DFT results

crystal, space group, case, method, result
Ni2SrSb2, "P-4m2, no. 115", -, MACE-MPA-0 (machine-learned potential), volume 22.9 Å³ per atom
Al2Co2CdO7, "C2/c, no. 15", -, PBE+U, volume 13.1 Å³ per atom
V2NdPbO5, "P4/mmm, no. 123", -, DFT (PBEsol), lattice constant a 3.840 Å; lattice constant c 7.264 Å; density 8.266 g/cm³; mean distance to the nearest neighbour 2.079 Å
ordered MgGe0.5Si0.5N2, "Pc, no. 7", "ε_[100] = +2%, uniaxial", DFT-LDA, longest distance from Si to its first shell of neighbours 1.766 Å; mean transverse strain -0.416 %